{"formula": "Be2NF", "sg": "R-3m", "xc": "r2SCAN", "volume [Å³ per atom]": 7.5}
{"formula": "TlYC2N4", "sg": "P-3m1", "xc": "r²SCAN+rVV10", "magnetic moment [μB per atom]": 0.00}
{"formula": "VCoF8", "sg": "P21", "xc": "r²SCAN+U", "volume [Å³ per atom]": 13.6}
{"formula": "In4CdP4Se", "sg": "R3m", "xc": "HSEsol", "volume [Å³ per atom]": 25.6}